Mn on Ga's site next to Sc on Ga's site in wurtzite GaN in P63mc (charge -1, spin 5/2, about Cs symmetry, nucleus: Sc with 4 N at 2.02 to 2.07 Å, part of the defect, 3.2 Å from the atom with the most spin) was studied in r²SCAN on HSE06 geometries (remark: not checked against measurements), where its eQV_zz/h at the ⁴⁵Sc nucleus equals 7.98 MHz.

the aqueous-phase reaction of H2O with Ge(GeH<sub>3</sub>)(OH)<sub>2</sub>-GeH<sub>3</sub> (Ge cluster model) that breaks the Ge-Ge bond (no further explicit waters, etchant at 1 mol/L, an alternative to the lowest path found, direct path with no adduct) was studied in r²SCAN-D4/SMD//B3LYP-D4 (remark: this method missed its lab check; ωB97M-V's barriers for Ge and SiGe are far above those from measured etch rates), where its Δ‡G at 25 °C (greatest increase from the reactants or any preceding local minimum) equals 164.4 kJ mol⁻¹.

Within harmonic transition-state theory on optB88-vdW//rev-vdW-DF2, the reaction HCOOH* → HCO* + OH* on Ru(10-15) precovered with 2.2 tmm per nm² (1.35 nm² cell, tmm: trimethylenemethane) (remark: the same calculation in rev-vdW-DF2 missed its lab check on clean surfaces' barriers; the layer rearranges into a lower form than its reference; an adsorbed state may be short-lived; the layer has a lower arrangement that the search missed; counts from the reactant's rearranged layer; the search may have missed a lower arrangement of the layer) is found to have a decadic logarithm of the forward rate coefficient in s⁻¹ at 200 °C of 9.0, a decadic logarithm of the forward rate coefficient in s⁻¹ at 300 °C of 9.8 and a decadic logarithm of the forward rate coefficient in s⁻¹ at 400 °C of 10.3.

Within HSE, interstitial O in amorphous In-Ga-Zn oxide (In:Ga:Zn = 1:4:1) (mean over 4 sites with 1 In + 2 Ga around the defect's anion) (remark: a learned potential made the glass; not checked against measurements; it may sooner change its charge at some sites; a lower hop is often missed) is found to have a lowest single-hop barrier (charge -2, the spare oxide ion moves on) of 0.92 eV.

Within RPBE//rev-vdW-DF2, SiH<sub>3</sub>N(CH<sub>3</sub>)<sub>2</sub>* → SiH<sub>2</sub>N(CH<sub>3</sub>)<sub>2</sub>* + H* on the Si-terminated Mo<sub>3</sub>Si(110) surface with 3.7 N(CH<sub>3</sub>)<sub>2</sub>/nm² preadsorbed (surface cell area 1.35 nm²) (remark: the layer rearranges into a higher form than its reference, and a lower one may exist; the search may have missed a lower arrangement of the layer; any barrier to entering the layer is left out) is found to have a transition-state energy relative to the gas-phase reactant of -0.02 eV.

An O atom (bonded to 3 Ga; 2.59 Å from the defect) at interstitial H (charge -1; as H on metal; nearest metals Ga at 1.7 Å, Zn at 1.7 Å, Ga at 3.0 Å, Ga at 3.1 Å and Ga at 3.2 Å) in amorphous Ga-Zn-O with Ga:Zn = 5:1 was studied in LAK on r²SCAN geometries (remark: such values missed their lab check; a learned potential made the glass; usually not the lowest form at this charge; includes a lasting rearrangement of the glass), where its oxygen-17 quadrupolar coupling C_Q equals -2.81 MHz.

the gas-phase protolysis Ta(NH2)Cl4 + NH3 → Ta(NH2)2Cl3 + HCl was studied in transition-state theory with Eckart tunneling on PBE0-D3(BJ)//ωB97X-D3(BJ) (remark: the same calculation in ωB97M-V missed its lab check on rates), where its log10 of the bimolecular rate constant in cm³/(molecule·s) at 100 °C (high-pressure limit) equals -19.9, its log10 of the bimolecular rate constant in cm³/(molecule·s) at 200 °C (high-pressure limit) equals -18.5, its log10 of the bimolecular rate constant in cm³/(molecule·s) at 300 °C (high-pressure limit) equals -17.5 and its log10 of the bimolecular rate constant in cm³/(molecule·s) at 400 °C (high-pressure limit) equals -16.8.

an isolated Ga atom on the clean (101) surface of anatase-phase TiO<sub>2</sub> was studied in r²SCAN+rVV10 (remark: this method missed its lab check on barriers), where its ΔE<sub>hop</sub>, easy direction equals 0.367 eV.